First-principles data

Formula  Space group  Theory  Remark  ΔE<sub>mix</sub> vs. Fm-3m NaI and Fm-3m NaH [meV atom⁻¹]
Na<sub>2</sub>HI  No. 123  MS2  doubtful: the cell and its end members may not have kept one structure  206.4
Na<sub>4</sub>HI<sub>3</sub>  No. 221  PET-OMAD-S (machine-learned potential)  doubtful: the cell and its end members may not have kept one structure  100.4